Relaxed structures from a DFT study of an O vacancy holding one H in amorphous Al-Sn-Zn oxide (Al:Sn:Zn = 1:2:4)

They can include metastable forms and reference structures, such as a clean host or a free molecule. Learned potentials proposed many of the starting structures, and made any amorphous part.

A periodic cell (Al10HO94Sn20Zn40, charge +1), relaxed in HSE06:
165
Lattice="12.6635 0 0 0 12.6635 0 0 0 12.6635" pbc="T T T"
O 5.755 7.822 0.087
Sn 9.513 11.857 0.126
O 11.626 4.296 0.231
Zn 0.066 11.864 0.291
Zn 3.437 11.857 0.536
Al 10.786 5.836 0.585
O 0.345 2.036 0.728
Zn 2.602 8.512 0.676
Zn 6.127 4.101 0.76
O 3.086 2.484 0.875
O 1.606 4.908 0.892
O 4.602 5.282 0.917
O 1.696 12.268 1.287
Al 8.996 3.432 1.375
O 9.261 5.164 1.376
Al 6.518 11.189 1.412
O 11.057 12.009 1.37
O 7.854 7.636 1.577
O 10.967 8.883 1.625
O 8.095 11.976 1.631
O 4.992 12.031 1.79
O 10.346 2.418 1.962
O 7.38 3.271 1.959
Zn 0.103 4.336 2.027
Sn 3.237 4.284 1.971
O 1.611 7.705 2.123
Sn 1.56 1.345 2.241
O 11.617 6.231 2.187
Sn 5.945 7.935 2.181
O 4.05 8.304 2.158
Sn 12.461 8.09 2.652
Zn 9.26 8.637 2.661
O 6.584 9.829 2.659
Zn 11.318 10.883 2.823
O 1.817 3.234 3.032
O 4.772 3.634 3.037
Zn 8.216 5.787 2.984
Al 2.929 7.59 3.328
Al 4.535 12.578 3.415
O 3.013 0.763 3.545
O 12.557 1.137 3.526
Zn 6.45 2.653 3.507
O 3.355 5.885 3.499
O 0.115 9.915 3.478
Zn 8.723 12.258 3.515
O 6.382 6.554 3.639
O 9.603 10.39 3.569
O 12.044 4.107 3.802
O 9.423 7.096 3.84
Sn 10.93 2.424 3.868
O 5.786 0.967 4.097
Sn 10.886 5.741 4.124
O 9.458 4.25 4.166
O 12.276 7.28 4.41
Al 6.442 10.187 4.45
O 9.434 1.175 4.504
O 4.819 11.18 4.543
Sn 4.875 4.94 4.581
O 2.69 8.779 4.584
Zn 2.683 2.507 4.678
O 7.403 11.623 4.8
O 5.353 8.821 4.911
O 6.535 3.897 5.023
Zn 1.253 10.162 4.955
Zn 0.127 0.524 5.375
Zn 9.526 9.875 5.395
Al 3.898 9.771 5.471
O 3.687 3.778 5.628
O 7.658 9.215 5.643
Zn 8.212 4.35 5.754
Sn 6.515 7.444 5.811
Sn 6.221 0.139 5.887
O 11.366 2.201 5.925
O 1.703 1.475 6.027
H 10.681 11.889 6.023
O 4.891 6.308 6.078
O 2.67 11.011 6.062
O 11.032 5.885 6.179
O 7.959 6.225 6.25
O 1.406 6.62 6.302
Sn 12.398 7.714 6.372
O 10.652 8.721 6.373
O 9.781 11.806 6.402
Zn 2.967 0.162 6.644
Sn 9.596 1.405 6.632
Zn 9.529 7.185 6.702
Zn 3.194 6.96 6.769
O 4.716 0.993 6.859
O 7.63 1.12 6.937
Zn 11.149 4.058 6.874
O 0.547 9.558 6.877
Zn 12.469 11.419 7.006
Zn 4.404 2.978 7.183
O 9.284 3.407 7.155
O 3.755 8.873 7.15
O 5.831 11.22 7.192
Zn 1.064 2.478 7.541
Zn 7.308 9.964 7.528
Zn 2.318 10.056 7.828
Zn 0.929 5.665 7.91
O 6.564 8.065 7.873
O 2.708 3.255 8.147
O 12.655 4.005 8.052
O 12.378 7.273 8.357
Zn 9.848 11.595 8.424
O 10.332 0.856 8.521
Zn 6.753 1.806 8.588
O 9.196 7.612 8.596
Zn 4.917 8.705 8.649
Al 5.052 11.832 8.698
O 3.273 12.056 8.673
O 0.905 0.95 8.808
O 5.429 3.256 8.766
O 2.648 6.116 8.787
O 11.76 11.239 8.881
Zn 9.006 4.173 9.039
Al 7.588 7.161 9.04
Zn 12.443 9.237 9.026
O 8.354 10.613 9.044
O 7.382 5.468 9.214
Zn 10.791 6.829 9.444
O 6.095 0.267 9.501
O 1.707 9.336 9.558
Sn 2.94 4.304 9.722
O 5.388 10.363 9.737
O 10.512 5.018 9.786
Sn 11.912 0.465 9.868
O 7.847 2.869 9.864
Zn 12.129 4.083 9.977
Zn 2.532 7.616 10.009
Sn 2.428 0.564 10.111
Zn 9.179 9.22 10.141
Sn 6.307 4.178 10.315
O 11.085 8.634 10.289
O 4.476 7.931 10.373
Zn 7.141 11.595 10.43
O 7.543 8.052 10.627
O 12.066 2.332 10.744
O 4.483 4.97 10.713
O 2.753 2.478 10.761
O 1.235 4.746 10.88
O 0.915 12.21 11.005
Zn 1.585 10.316 11.198
O 3.772 0.127 11.522
Zn 7.787 1.833 11.52
Sn 5.129 9.416 11.524
O 8.228 12.654 11.554
O 10.987 0.282 11.718
O 6.01 2.77 11.881
O 2.416 7.101 11.94
O 7.023 5.269 12
Zn 4.378 6.402 12.027
O 9.66 10.024 12.04
Zn 4.316 1.914 12.088
Al 1.094 5.961 12.229
Zn 1.564 3.074 12.263
Sn 7.815 7.021 12.318
O 9.811 7.088 12.308
Sn 11.253 8.703 12.268
O 3.326 9.994 12.302
O 9.246 2.716 12.429
O 12.267 6.869 12.429
O 6.387 10.614 12.414
O 0.226 9.855 12.501
Sn 11.19 2.305 12.585

A periodic cell (Al10HO94Sn20Zn40, charge +1), relaxed in r2SCAN:
165
Lattice="12.6635 0 0 0 12.6635 0 0 0 12.6635" pbc="T T T"
O 5.737 7.78 0.09
O 11.624 4.304 0.201
Sn 9.523 11.839 0.16
Zn 0.023 11.863 0.352
Zn 3.441 11.871 0.415
Al 10.767 5.827 0.594
Zn 2.596 8.537 0.634
Zn 6.16 4.085 0.747
O 0.326 2.081 0.817
O 1.6 4.897 0.924
O 3.114 2.44 0.981
O 4.628 5.237 0.985
O 1.712 12.276 1.21
Al 8.988 3.421 1.446
O 9.241 5.157 1.368
Al 6.508 11.169 1.364
O 11.025 12.01 1.469
O 7.864 7.635 1.59
O 10.963 8.88 1.616
O 8.064 11.99 1.611
O 4.98 12.019 1.713
O 10.364 2.419 2.001
O 7.35 3.296 2.019
Sn 3.229 4.279 2.04
Zn 0.085 4.31 2.074
O 1.614 7.697 2.08
O 4.045 8.319 2.141
Sn 1.617 1.327 2.246
O 11.603 6.18 2.201
Sn 5.947 7.915 2.2
Sn 12.45 8.053 2.636
O 6.598 9.834 2.631
Zn 9.262 8.647 2.721
Zn 11.332 10.872 2.908
Zn 8.198 5.75 3.03
O 1.787 3.231 3.086
O 4.629 3.531 3.258
Al 2.922 7.592 3.292
O 0.172 9.894 3.434
Al 4.6 12.571 3.359
O 12.625 1.039 3.524
O 3.332 5.887 3.544
Zn 8.748 12.257 3.464
O 3.076 0.744 3.553
Zn 6.434 2.692 3.572
O 9.599 10.385 3.588
O 6.376 6.521 3.667
O 12 4.07 3.847
Sn 11.021 2.305 3.889
O 9.394 7.106 3.867
O 5.909 0.916 4.005
O 9.328 4.309 4.138
Sn 10.836 5.718 4.155
O 12.256 7.253 4.403
Al 6.493 10.171 4.434
O 9.483 1.109 4.494
O 4.871 11.182 4.496
Zn 2.824 2.496 4.644
O 2.7 8.706 4.63
Sn 4.794 4.917 4.73
O 7.495 11.585 4.817
O 5.362 8.819 4.861
Zn 1.194 10.244 4.968
O 6.447 3.839 5.176
Zn 0.223 0.408 5.371
Al 3.923 9.812 5.418
Zn 9.492 10.135 5.501
O 7.667 9.203 5.653
O 3.521 3.835 5.836
Zn 8.198 4.288 5.796
Sn 6.522 7.435 5.792
Sn 6.3 0.139 5.856
O 1.764 1.466 5.973
O 11.451 2.131 5.953
O 2.674 11.028 5.977
O 4.832 6.377 6.109
O 11.002 5.884 6.216
O 7.935 6.18 6.284
O 1.353 6.644 6.305
O 10.593 8.766 6.324
Zn 3.101 7.214 6.376
Sn 12.332 7.75 6.358
Zn 3.07 0.154 6.515
Sn 9.706 1.233 6.64
Zn 9.471 7.241 6.64
O 9.968 11.763 6.58
O 4.757 1.053 6.694
O 0.47 9.611 6.813
Zn 11.975 11.331 6.778
O 7.697 1.08 6.945
Zn 11.16 4.048 6.938
O 9.332 3.326 7.126
O 3.739 8.957 7.107
Zn 4.438 2.936 7.232
O 5.821 11.226 7.157
Zn 1.199 2.664 7.308
Zn 7.28 9.947 7.543
Zn 2.23 10.089 7.756
H 0.745 0.312 7.892
O 6.533 8.052 7.868
O 0.119 4.032 8.017
Zn 0.925 5.779 7.96
O 12.37 7.337 8.364
O 2.798 2.694 8.48
Zn 9.73 11.604 8.539
O 0.746 1.002 8.586
Zn 6.847 1.756 8.595
O 9.172 7.63 8.576
Zn 4.842 8.624 8.607
O 3.276 12.144 8.562
O 10.273 0.864 8.66
Al 5.046 11.785 8.686
O 5.5 3.206 8.754
O 2.623 5.986 8.86
O 11.713 11.226 8.904
Zn 9.009 4.12 8.973
Al 7.568 7.147 9.027
Zn 12.421 9.301 9.044
O 8.253 10.58 9.113
O 7.412 5.443 9.215
Zn 10.766 6.829 9.396
O 6.099 0.231 9.479
O 1.722 9.332 9.517
O 10.566 4.982 9.605
O 5.296 10.309 9.688
Sn 2.905 4.224 9.779
Sn 11.871 0.414 9.909
O 7.886 2.845 9.888
Sn 2.548 0.774 9.962
Zn 12.156 4.056 9.961
Zn 2.522 7.586 9.992
Zn 9.155 9.198 10.142
Sn 6.328 4.153 10.319
O 4.476 7.841 10.342
O 11.06 8.617 10.277
Zn 7.099 11.587 10.503
O 7.502 8.038 10.628
O 12.086 2.301 10.739
O 4.484 4.897 10.751
O 1.028 12.348 10.812
O 1.176 4.732 10.916
O 2.723 2.537 10.979
Zn 1.605 10.44 11.101
O 3.83 0.167 11.422
Zn 7.799 1.807 11.539
Sn 5.138 9.351 11.475
O 8.314 12.65 11.503
O 11.091 0.228 11.822
O 6.033 2.727 11.909
O 2.432 7.074 11.942
O 7.016 5.245 12.005
O 9.639 10.008 12.049
Zn 4.376 6.344 12.051
Zn 4.332 1.897 12.183
O 3.325 9.993 12.241
Al 1.086 5.962 12.25
Sn 7.818 7.006 12.329
O 9.818 7.061 12.276
Sn 11.258 8.716 12.255
O 6.397 10.607 12.344
Zn 1.519 3.118 12.372
O 0.212 9.953 12.392
O 9.229 2.687 12.488
O 12.283 6.899 12.477
Sn 11.191 2.308 12.606

A periodic cell (Al10HO94Sn20Zn40, charge +1), relaxed in HSE06:
165
Lattice="12.6635 0 0 0 12.6635 0 0 0 12.6635" pbc="T T T"
O 5.743 7.82 0.086
O 11.634 4.303 0.19
Sn 9.51 11.837 0.174
Zn 0.009 11.849 0.364
Zn 3.423 11.829 0.541
Al 10.781 5.826 0.587
Zn 2.623 8.478 0.666
O 0.357 2.077 0.759
Zn 6.147 4.102 0.75
O 3.102 2.485 0.891
O 1.608 4.897 0.889
O 4.607 5.271 0.909
O 1.68 12.286 1.254
Al 9.012 3.414 1.399
O 9.265 5.144 1.375
Al 6.505 11.152 1.408
O 11.009 11.993 1.463
O 7.844 7.6 1.59
O 10.951 8.846 1.633
O 8.062 11.964 1.633
O 4.981 11.989 1.781
O 10.38 2.421 1.976
O 7.386 3.288 1.976
Zn 0.106 4.323 2.034
Sn 3.244 4.297 1.984
O 1.614 7.676 2.105
Sn 1.583 1.35 2.244
O 11.62 6.191 2.185
Sn 5.937 7.904 2.188
O 4.046 8.303 2.154
Sn 12.462 8.06 2.636
Zn 9.263 8.601 2.74
O 6.582 9.802 2.66
Zn 11.297 10.846 2.903
O 1.846 3.233 3.045
Zn 8.191 5.737 2.981
O 4.757 3.613 3.067
Al 2.921 7.594 3.325
O 0.151 9.894 3.426
Al 4.573 12.551 3.411
O 3.056 0.749 3.533
O 12.603 1.134 3.514
Zn 6.452 2.644 3.514
O 3.359 5.888 3.501
Zn 8.74 12.238 3.492
O 6.354 6.506 3.632
O 9.578 10.354 3.599
O 12.069 4.087 3.815
O 9.397 7.021 3.846
Sn 10.959 2.397 3.89
O 5.861 0.916 4.056
Sn 10.884 5.701 4.131
O 9.482 4.182 4.178
O 12.256 7.258 4.392
O 9.487 1.108 4.493
Al 6.463 10.153 4.462
O 4.849 11.161 4.545
Zn 2.787 2.488 4.644
Sn 4.888 4.943 4.59
O 2.674 8.786 4.572
O 7.457 11.576 4.824
O 5.35 8.793 4.904
Zn 1.225 10.228 4.944
O 6.534 3.874 5.038
Zn 0.205 0.471 5.341
Al 3.896 9.757 5.457
Zn 9.488 10.118 5.51
O 3.676 3.803 5.658
O 7.647 9.197 5.681
Zn 8.229 4.285 5.776
Sn 6.504 7.434 5.847
Sn 6.282 0.122 5.882
O 11.42 2.158 5.937
O 1.762 1.474 6.01
O 4.874 6.302 6.092
O 2.688 11.007 6.058
O 11.011 5.876 6.184
O 7.934 6.185 6.25
O 1.36 6.655 6.311
Sn 12.338 7.747 6.338
O 10.593 8.736 6.288
Zn 3.06 0.153 6.57
Sn 9.699 1.231 6.619
Zn 9.482 7.216 6.633
O 9.961 11.769 6.572
Zn 3.159 6.959 6.709
O 4.767 1.025 6.767
O 0.436 9.606 6.79
Zn 11.986 11.36 6.763
O 7.702 1.053 6.941
Zn 11.124 4.036 6.888
O 9.308 3.313 7.142
O 3.713 8.857 7.133
Zn 4.47 2.988 7.175
O 5.828 11.224 7.201
Zn 1.154 2.684 7.332
Zn 7.292 9.949 7.564
Zn 2.186 9.987 7.728
O 6.525 8.047 7.895
H 0.864 0.346 7.996
O 0.027 4.042 8.028
Zn 0.854 5.771 7.951
O 2.782 3.138 8.216
O 12.329 7.35 8.34
Zn 9.739 11.623 8.524
O 10.307 0.877 8.636
Zn 6.853 1.762 8.585
O 9.168 7.629 8.56
Zn 4.862 8.699 8.638
O 3.297 12.19 8.649
O 0.847 1.013 8.703
O 5.536 3.217 8.717
Al 5.061 11.833 8.708
O 2.606 6.112 8.797
O 11.716 11.254 8.913
Zn 9.02 4.126 8.99
Al 7.579 7.143 9.038
Zn 12.376 9.306 9.032
O 8.272 10.594 9.126
O 7.408 5.447 9.212
Zn 10.749 6.834 9.407
O 6.114 0.255 9.519
O 1.674 9.352 9.524
Sn 2.902 4.316 9.718
O 10.534 5.003 9.704
O 5.295 10.353 9.732
Sn 11.856 0.42 9.92
O 7.886 2.853 9.889
Zn 12.123 4.044 9.963
Zn 2.504 7.636 10.007
Sn 2.517 0.603 10.133
Zn 9.148 9.204 10.162
Sn 6.327 4.15 10.295
O 11.045 8.625 10.299
O 4.458 7.902 10.37
Zn 7.105 11.592 10.518
O 7.53 8.025 10.632
O 12.089 2.29 10.742
O 4.486 4.928 10.68
O 2.73 2.483 10.788
O 1.212 4.736 10.881
O 0.96 12.267 10.9
Zn 1.554 10.344 11.167
Zn 7.809 1.822 11.534
Sn 5.104 9.396 11.515
O 3.819 0.133 11.559
O 8.289 12.653 11.553
O 11.058 0.242 11.817
O 6.03 2.758 11.885
O 2.411 7.079 11.927
O 7.005 5.265 11.988
Zn 4.391 6.373 11.994
Zn 4.345 1.915 12.146
O 9.633 10.011 12.074
Al 1.078 5.956 12.233
Zn 1.574 3.093 12.292
Sn 7.81 7.007 12.326
O 9.804 7.064 12.302
Sn 11.227 8.699 12.275
O 3.296 9.982 12.286
O 12.269 6.886 12.445
O 0.17 9.915 12.449
O 6.373 10.615 12.386
O 9.263 2.692 12.455
Sn 11.21 2.307 12.605

A periodic cell (Al10HO94Sn20Zn40, charge +1), relaxed in r2SCAN:
165
Lattice="12.6635 0 0 0 12.6635 0 0 0 12.6635" pbc="T T T"
O 5.787 7.799 0.094
Sn 9.514 11.859 0.124
Zn 12.641 11.879 0.25
Al 10.788 5.801 0.549
Zn 3.398 11.849 0.533
Zn 2.615 8.509 0.699
Zn 6.117 4.067 0.759
O 0.275 2.382 0.867
O 3.063 2.498 0.87
O 1.578 4.935 0.94
O 4.63 5.291 0.928
O 1.626 12.416 1.109
Al 8.942 3.417 1.333
O 9.249 5.141 1.332
Al 6.494 11.169 1.404
O 11.012 11.981 1.431
O 7.878 7.582 1.616
O 10.934 8.804 1.65
O 8.046 12.012 1.584
O 4.972 12.007 1.755
O 10.357 2.509 1.923
O 7.354 3.278 1.995
Sn 3.254 4.298 1.979
O 1.628 7.674 2.128
Sn 1.579 1.415 2.174
Zn 0.23 4.274 2.218
O 11.641 6.061 2.194
Sn 5.961 7.886 2.202
O 4.063 8.247 2.151
Sn 12.452 8.002 2.636
O 6.586 9.813 2.663
Zn 9.249 8.602 2.752
Zn 11.315 10.786 2.812
H 2.888 11.034 2.939
Zn 8.234 5.733 2.972
O 1.851 3.256 3.095
O 4.754 3.565 3.07
Al 2.95 7.531 3.332
O 12.51 1.109 3.379
Zn 8.708 12.261 3.428
Al 4.445 12.439 3.405
O 3.021 0.825 3.522
Zn 6.43 2.559 3.511
O 3.37 5.836 3.511
O 0.086 9.833 3.529
O 9.564 10.378 3.53
O 6.39 6.473 3.662
Sn 10.817 2.431 3.863
O 12.064 4.032 3.944
O 9.428 7.032 3.879
O 5.775 0.853 4.041
Zn 1.844 10.426 3.956
O 9.45 4.196 4.154
Sn 10.903 5.68 4.201
O 12.287 7.22 4.413
O 9.347 1.149 4.455
Al 6.477 10.135 4.473
Zn 2.92 2.453 4.642
Sn 4.918 4.91 4.598
O 2.722 8.692 4.594
O 4.907 11.154 4.63
O 7.513 11.549 4.841
O 5.367 8.775 4.922
O 6.549 3.805 5.048
Zn 0.331 1.017 5.164
Zn 9.381 10.238 5.434
Al 3.882 9.727 5.503
O 3.688 3.796 5.675
O 7.689 9.165 5.682
Zn 8.223 4.298 5.766
Sn 6.519 7.397 5.846
Sn 6.239 0.079 5.864
O 11.429 1.964 5.866
O 2.612 10.997 5.924
O 1.83 1.471 6.085
O 4.89 6.268 6.118
O 10.99 5.982 6.236
O 7.995 6.191 6.27
O 1.419 6.681 6.297
Sn 12.447 7.84 6.34
O 10.676 8.925 6.278
Zn 3.029 0.065 6.628
Sn 9.673 1.259 6.617
Zn 9.505 7.36 6.553
O 10.003 11.794 6.573
O 4.742 0.98 6.823
Zn 3.207 6.971 6.765
O 7.677 1.014 6.958
O 9.341 3.327 7.084
O 0.403 9.669 7.122
Zn 11.517 10.745 7.094
Zn 4.442 2.947 7.184
O 3.703 8.901 7.171
O 5.845 11.187 7.22
Zn 11.029 4.338 7.305
Zn 1.071 2.483 7.575
Zn 7.297 9.914 7.567
Zn 2.213 10.15 7.743
Zn 0.911 5.703 7.886
O 6.515 8.033 7.893
O 0.072 4.012 8.114
O 2.772 3.104 8.205
O 12.382 7.285 8.322
O 9.171 7.702 8.497
O 10.279 0.956 8.626
Zn 6.776 1.738 8.57
O 3.267 12.02 8.621
O 0.882 0.896 8.735
O 5.497 3.226 8.727
Zn 4.857 8.686 8.656
Al 5.048 11.794 8.712
Zn 9.566 11.819 8.677
O 2.657 6.106 8.767
Zn 8.904 4.082 8.954
Al 7.602 7.152 9.023
Zn 12.499 9.221 9.137
O 8.234 10.59 9.123
O 11.488 11.197 9.103
O 7.406 5.45 9.217
O 10.539 4.976 9.314
Zn 10.743 6.857 9.304
O 6.065 0.247 9.542
O 1.763 9.34 9.579
Sn 2.907 4.289 9.709
O 5.326 10.327 9.753
Sn 11.914 0.425 9.856
O 7.839 2.816 9.876
Zn 2.538 7.606 10
Sn 2.416 0.562 10.059
Zn 12.067 4.147 10.141
Zn 9.197 9.238 10.138
Sn 6.301 4.148 10.315
O 11.079 8.562 10.29
O 4.497 7.86 10.384
Zn 7.031 11.54 10.539
O 7.575 8.023 10.619
O 12.138 2.304 10.73
O 4.467 4.92 10.723
O 2.715 2.47 10.793
O 1.24 4.783 10.906
O 0.917 12.185 10.958
Zn 1.588 10.317 11.217
O 8.315 12.616 11.43
O 3.763 0.097 11.49
Zn 7.723 1.752 11.508
Sn 5.111 9.373 11.536
O 11.052 0.296 11.802
O 5.99 2.722 11.896
O 7.019 5.226 12.002
Zn 4.388 6.383 12.009
O 2.439 7.108 11.95
O 9.651 10.008 12.046
Zn 4.282 1.882 12.076
Zn 1.528 3.12 12.234
Al 1.107 5.991 12.266
Sn 7.825 6.991 12.324
O 9.823 7.061 12.281
Sn 11.24 8.695 12.278
O 3.318 9.985 12.328
O 9.172 2.632 12.425
O 11.462 4.378 12.391
O 6.392 10.611 12.386
Sn 11.163 2.351 12.536
O 12.3 6.913 12.521
O 0.199 9.884 12.512

A periodic cell (Al10HO94Sn20Zn40, charge +1), relaxed in HSE06:
165
Lattice="12.6635 0 0 0 12.6635 0 0 0 12.6635" pbc="T T T"
O 5.783 7.791 0.087
Sn 9.527 11.835 0.117
O 11.562 4.322 0.189
Zn 0.017 11.86 0.261
Zn 3.414 11.824 0.55
Al 10.763 5.839 0.641
Zn 6.1 4.057 0.738
Zn 2.592 8.491 0.675
O 0.291 2.184 0.803
O 3.054 2.465 0.882
O 4.582 5.228 0.918
O 1.577 4.912 0.953
O 1.651 12.342 1.186
Al 8.941 3.433 1.34
O 9.222 5.16 1.406
Al 6.51 11.172 1.396
O 11.037 11.965 1.388
O 7.88 7.639 1.585
O 10.962 8.852 1.645
O 8.075 11.98 1.585
O 5.003 12.023 1.755
O 10.279 2.411 1.934
O 7.339 3.225 1.94
Zn 0.069 4.227 2.013
Sn 3.213 4.262 1.991
O 4.076 8.237 2.122
Sn 1.579 1.374 2.193
O 11.597 6.207 2.235
O 1.616 7.726 2.152
Sn 5.978 7.926 2.184
Sn 12.455 8.068 2.676
Zn 9.276 8.616 2.74
O 6.588 9.832 2.671
Zn 11.32 10.836 2.829
Zn 8.209 5.777 3.013
H 2.997 10.922 2.96
O 1.825 3.205 3.084
O 4.718 3.559 3.084
Al 2.971 7.528 3.288
O 12.493 1.107 3.387
Zn 8.709 12.276 3.435
Al 4.487 12.459 3.403
O 3.034 0.79 3.532
Zn 6.422 2.581 3.491
O 3.356 5.832 3.499
O 0.11 9.891 3.539
O 9.588 10.396 3.549
O 6.38 6.524 3.627
O 12.025 4.057 3.803
Sn 10.795 2.454 3.853
O 9.413 7.061 3.903
O 5.811 0.862 4.048
Zn 1.867 10.455 3.973
O 9.467 4.212 4.177
Sn 10.902 5.712 4.174
O 12.236 7.294 4.439
O 9.359 1.16 4.477
Al 6.51 10.153 4.483
Zn 2.921 2.457 4.625
Sn 4.899 4.916 4.584
O 2.808 8.617 4.637
O 4.939 11.186 4.64
O 5.396 8.816 4.928
O 7.529 11.563 4.858
O 6.563 3.874 4.982
Zn 0.304 1.078 5.173
Zn 9.389 10.255 5.448
Al 3.931 9.796 5.49
O 3.707 3.788 5.673
O 7.696 9.175 5.707
Zn 8.221 4.313 5.773
Sn 6.51 7.419 5.84
Sn 6.252 0.087 5.872
O 11.407 2.036 5.853
O 2.606 11 5.888
O 4.855 6.326 6.038
O 1.831 1.461 6.078
O 10.976 5.986 6.208
O 7.962 6.208 6.263
O 1.377 6.714 6.281
Zn 3.152 7.219 6.319
O 10.659 8.943 6.322
Sn 12.397 7.84 6.365
Zn 9.482 7.367 6.543
Zn 3.046 0.065 6.607
Sn 9.677 1.275 6.611
O 10.035 11.824 6.568
O 4.748 0.986 6.794
O 7.692 1.004 6.961
O 9.328 3.327 7.091
O 0.4 9.654 7.129
Zn 11.529 10.755 7.123
Zn 4.446 2.957 7.2
Zn 11.028 4.326 7.241
O 3.733 8.969 7.153
O 5.838 11.198 7.218
Zn 1.132 2.478 7.575
Zn 7.267 9.911 7.6
Zn 2.209 10.137 7.731
Zn 0.983 5.726 7.864
O 6.51 8.014 7.896
O 0.1 4.022 8.007
O 2.803 3.105 8.252
O 12.365 7.267 8.316
O 9.171 7.672 8.501
O 10.294 0.968 8.61
Zn 6.79 1.716 8.588
O 3.259 12.033 8.625
O 5.562 3.235 8.692
Zn 4.832 8.621 8.656
Al 5.036 11.769 8.719
Zn 9.575 11.826 8.653
O 0.87 0.935 8.792
O 2.578 6.054 8.9
Zn 8.935 4.058 8.983
Al 7.604 7.132 9.021
Zn 12.503 9.179 9.143
O 8.246 10.597 9.133
O 11.49 11.223 9.113
O 7.431 5.434 9.236
O 10.581 4.939 9.327
Zn 10.74 6.827 9.31
O 6.055 0.222 9.536
O 1.757 9.333 9.579
O 5.315 10.298 9.746
Sn 2.893 4.277 9.761
Sn 11.894 0.441 9.873
O 7.85 2.803 9.891
Zn 12.17 4.059 9.939
Zn 2.509 7.593 10.032
Sn 2.411 0.552 10.074
Zn 9.198 9.222 10.135
Sn 6.314 4.132 10.306
O 11.078 8.541 10.301
O 4.474 7.852 10.401
Zn 7.035 11.551 10.549
O 7.583 8.001 10.617
O 12.058 2.334 10.745
O 4.487 4.894 10.713
O 2.715 2.445 10.801
O 1.189 4.702 10.949
O 0.905 12.199 10.977
Zn 1.593 10.323 11.206
O 3.744 0.083 11.498
Zn 7.762 1.785 11.549
Sn 5.104 9.36 11.529
O 8.284 12.626 11.498
O 11.01 0.311 11.78
O 5.988 2.715 11.874
O 7.014 5.233 12.001
Zn 4.379 6.348 12.018
O 2.411 7.061 11.97
O 9.669 9.999 12.039
Zn 4.284 1.867 12.085
Zn 1.524 3.068 12.256
Al 1.075 5.945 12.279
Sn 7.814 6.989 12.323
O 9.809 7.043 12.308
Sn 11.247 8.676 12.281
O 3.324 9.966 12.318
O 9.212 2.749 12.39
O 6.377 10.591 12.389
O 12.271 6.877 12.5
O 0.208 9.853 12.488
Sn 11.154 2.325 12.57
